Calculated properties

Within DFT (r2SCAN), W$_7$Zr in P4/mmm is found to have a hyperbolic window width ΔE of 0.00 eV, a C* (CIE L*C*h) of 3, a CIELAB lightness of 80, a CIELAB a* of 2, a CIE 1976 colour parameter b* of 2 and a minimum plasma frequency over polarization directions of 6.14 eV.

Within r2SCAN+rVV10, Ti3Mo13 in Amm2 is found to have a hyperbolic window width ΔE of 0.00 eV, a C* (CIE L*C*h) of 2, a CIELAB lightness of 82, a CIELAB a* of 1, a CIE 1976 colour parameter b* of 2 and a minimum plasma frequency over polarization directions of 5.98 eV.

Within DFT (r2SCAN), Ga$_9$Co$_3$Tm$_2$ in Cmcm is found to have a hyperbolic window width ΔE of 0.00 eV, a C* (CIE L*C*h) of 1, a CIELAB lightness of 78, a CIELAB a* of 1, a CIE 1976 colour parameter b* of -0.5 and a minimum plasma frequency over polarization directions of 2.44 eV.

Within DFT (r2SCAN), MnVB$_3$ in Cmcm is found to have a hyperbolic window width ΔE of 0.00 eV, a C* (CIE L*C*h) of 3, a CIELAB lightness of 78, a CIELAB a* of 1, a CIE 1976 colour parameter b* of 3 and a minimum plasma frequency over polarization directions of 2.44 eV.

Within DFT (r2SCAN), Ga$_2$Rb$_3$As$_2$ in R$\bar{3}$m is found to have a hyperbolic window width ΔE of 0.00 eV, a C* (CIE L*C*h) of 9, a CIELAB lightness of 49, a CIELAB a* of 7, a CIE 1976 colour parameter b* of -6 and a minimum plasma frequency over polarization directions of 1.28 eV.

Within r2SCAN+rVV10, Sc4Sb3Te in Cmmm is found to have a hyperbolic window width ΔE of 0.00 eV, a C* (CIE L*C*h) of 2, a CIELAB lightness of 70.2, a CIELAB a* of -2, a CIE 1976 colour parameter b* of 1 and a minimum plasma frequency over polarization directions of 3.46 eV.

Within DFT (r2SCAN), RuHoSi in Pnma is found to have a hyperbolic window width ΔE of 0.00 eV, a C* (CIE L*C*h) of 3, a CIELAB lightness of 73.9, a CIELAB a* of 3, a CIE 1976 colour parameter b* of 2 and a minimum plasma frequency over polarization directions of 2.06 eV.

Sb$_4$Te$_2$S in R$\bar{3}$m was studied in r2SCAN+rVV10, where its hyperbolic window width ΔE equals 0.00 eV, its C* (CIE L*C*h) equals 4, its CIELAB lightness equals 83, its CIELAB a* equals -2, its CIE 1976 colour parameter b* equals -3 and its solar absorptance of a flat surface equals 42 %.

Within DFT (r2SCAN), TaHfN$_2$ in P4/mmm is found to have a hyperbolic window width ΔE of 0.00 eV, a C* (CIE L*C*h) of 6, a CIELAB lightness of 96, a CIELAB a* of -1, a CIE 1976 colour parameter b* of 5 and a minimum plasma frequency over polarization directions of 9.63 eV.

Al$_3$Ni$_3$Er$_5$Ge$_4$ in Pmmn was studied in DFT (r2SCAN), where its hyperbolic window width ΔE equals 0.00 eV, its C* (CIE L*C*h) equals 3, its CIELAB lightness equals 76, its CIELAB a* equals 3, its CIE 1976 colour parameter b* equals 2 and its minimum plasma frequency over polarization directions equals 1.20 eV.

TaTiSi in Fmmm was studied in DFT (r2SCAN), where its hyperbolic window width ΔE equals 0.00 eV, its C* (CIE L*C*h) equals 2, its CIELAB lightness equals 77.6, its CIELAB a* equals 2, its CIE 1976 colour parameter b* equals 1 and its minimum plasma frequency over polarization directions equals 3.00 eV.

bct elemental tin in I4/mmm was studied in DFT (r2SCAN), where its hyperbolic window width ΔE equals 0.00 eV, its C* (CIE L*C*h) equals 3, its CIELAB lightness equals 94.1, its CIELAB a* equals -3, its CIE 1976 colour parameter b* equals 0.0 and its minimum plasma frequency over polarization directions equals 11.16 eV.

Nb$_2$HfC$_3$ in P$\bar{3}$m1 was studied in DFT (r2SCAN), where its hyperbolic window width ΔE equals 0.00 eV, its C* (CIE L*C*h) equals 8, its CIELAB lightness equals 64, its CIELAB a* equals 8, its CIE 1976 colour parameter b* equals 0.0 and its minimum plasma frequency over polarization directions equals 4.82 eV.

TaZr$_3$N$_2$ in Cmcm was studied in DFT (r2SCAN), where its hyperbolic window width ΔE equals 0.00 eV, its C* (CIE L*C*h) equals 3, its CIELAB lightness equals 74, its CIELAB a* equals -3, its CIE 1976 colour parameter b* equals -2 and its minimum plasma frequency over polarization directions equals 3.31 eV.

V5Ge2B in I4/mcm was studied in DFT (r2SCAN), where its hyperbolic window width ΔE equals 0.00 eV, its C* (CIE L*C*h) equals 5, its CIELAB lightness equals 78, its CIELAB a* equals 1, its CIE 1976 colour parameter b* equals 4 and its minimum plasma frequency over polarization directions equals 2.60 eV.

CdPt$_5$P in P4/mmm was studied in DFT (r2SCAN), where its hyperbolic window width ΔE equals 0.00 eV, its C* (CIE L*C*h) equals 2, its CIELAB lightness equals 83, its CIELAB a* equals -1, its CIE 1976 colour parameter b* equals 1 and its minimum plasma frequency over polarization directions equals 4.29 eV.

InPdCa in P$\bar{6}$2m was studied in r2SCAN+rVV10, where its hyperbolic window width ΔE equals 0.00 eV, its C* (CIE L*C*h) equals 18, its CIELAB lightness equals 83, its CIELAB a* equals 5, its CIE 1976 colour parameter b* equals 17 and its minimum plasma frequency over polarization directions equals 4.52 eV.

Within DFT (r2SCAN), Y4GeSe3 in I4/mmm is found to have a hyperbolic window width ΔE of 0.00 eV, a C* (CIE L*C*h) of 2, a CIELAB lightness of 60, a CIELAB a* of -1, a CIE 1976 colour parameter b* of -1 and a minimum plasma frequency over polarization directions of 3.92 eV.

Pd$_7$Se$_2$ in P2$_1$/c was studied in DFT (r2SCAN), where its hyperbolic window width ΔE equals 0.00 eV, its C* (CIE L*C*h) equals 3, its CIELAB lightness equals 76, its CIELAB a* equals 1, its CIE 1976 colour parameter b* equals 3 and its minimum plasma frequency over polarization directions equals 2.24 eV.

Within DFT (r2SCAN), Bi$_5$O$_2$S$_5$ in C2/m is found to have a hyperbolic window width ΔE of 0.00 eV, a C* (CIE L*C*h) of 5, a CIELAB lightness of 69.3, a CIELAB a* of -1, a CIE 1976 colour parameter b* of -5 and a minimum plasma frequency over polarization directions of 1.48 eV.

lanthanum tritelluride in Cmcm was studied in DFT (r2SCAN), where its hyperbolic window width ΔE equals 1.93 eV, its C* (CIE L*C*h) equals 26, its CIELAB lightness equals 73, its CIELAB a* equals 14, its CIE 1976 colour parameter b* equals 22 and its minimum plasma frequency over polarization directions equals 0.65 eV.

InSr$_3$Li in Cmcm was studied in r2SCAN+rVV10, where its hyperbolic window width ΔE equals 0.00 eV, its C* (CIE L*C*h) equals 11, its CIELAB lightness equals 72, its CIELAB a* equals 11, its CIE 1976 colour parameter b* equals 1 and its minimum plasma frequency over polarization directions equals 2.16 eV.

MoHfSi in Pnma was studied in DFT (r2SCAN), where its hyperbolic window width ΔE equals 0.00 eV, its C* (CIE L*C*h) equals 3, its CIELAB lightness equals 77.7, its CIELAB a* equals -3, its CIE 1976 colour parameter b* equals 2 and its minimum plasma frequency over polarization directions equals 2.81 eV.

OsScGe in P$\bar{6}$2m was studied in DFT (r2SCAN), where its hyperbolic window width ΔE equals 0.29 eV, its C* (CIE L*C*h) equals 4, its CIELAB lightness equals 76, its CIELAB a* equals 4, its CIE 1976 colour parameter b* equals 2 and its minimum plasma frequency over polarization directions equals 0.86 eV.

Within DFT (r2SCAN), La4ON2 in R-3m is found to have a hyperbolic window width ΔE of 0.00 eV, a C* (CIE L*C*h) of 38, a CIELAB lightness of 63, a CIELAB a* of 18, a CIE 1976 colour parameter b* of 34 and a minimum plasma frequency over polarization directions of 2.74 eV.

Within r2SCAN+rVV10, GaZnSr$_3$ in Cmcm is found to have a hyperbolic window width ΔE of 0.00 eV, a C* (CIE L*C*h) of 6, a CIELAB lightness of 82, a CIELAB a* of 5, a CIE 1976 colour parameter b* of 3 and a minimum plasma frequency over polarization directions of 2.53 eV.

Within r2SCAN+D4, W$_5$Ti in Cmmm is found to have a hyperbolic window width ΔE of 0.00 eV, a C* (CIE L*C*h) of 3, a CIELAB lightness of 79, a CIELAB a* of 1, a CIE 1976 colour parameter b* of 3 and a minimum plasma frequency over polarization directions of 6.15 eV.

SnAlMo$_3$Nb$_3$ in Pmm2 was studied in r2SCAN+rVV10, where its hyperbolic window width ΔE equals 0.00 eV, its C* (CIE L*C*h) equals 3, its CIELAB lightness equals 79, its CIELAB a* equals 2, its CIE 1976 colour parameter b* equals -2 and its minimum plasma frequency over polarization directions equals 2.08 eV.

Within DFT (r2SCAN), FeMnB$_2$ in P2$_1$/m is found to have a hyperbolic window width ΔE of 0.00 eV, a C* (CIE L*C*h) of 4, a CIELAB lightness of 78, a CIELAB a* of 1, a CIE 1976 colour parameter b* of 4 and a minimum plasma frequency over polarization directions of 3.41 eV.

Within DFT (r2SCAN), MgPdAu4 in C2/m is found to have a hyperbolic window width ΔE of 0.00 eV, a C* (CIE L*C*h) of 7, a CIELAB lightness of 80, a CIELAB a* of 4, a CIE 1976 colour parameter b* of 6 and a minimum plasma frequency over polarization directions of 6.56 eV.

Within DFT (r2SCAN), Bi$_2$RhCa in Cmcm is found to have a hyperbolic window width ΔE of 0.00 eV, a C* (CIE L*C*h) of 8, a CIELAB lightness of 75, a CIELAB a* of 1, a CIE 1976 colour parameter b* of 7 and a minimum plasma frequency over polarization directions of 2.33 eV.

Within DFT (r2SCAN), SnErLi in P6$_3$mc is found to have a hyperbolic window width ΔE of 0.00 eV, a C* (CIE L*C*h) of 11, a CIELAB lightness of 76, a CIELAB a* of 1, a CIE 1976 colour parameter b* of 10 and a minimum plasma frequency over polarization directions of 1.75 eV.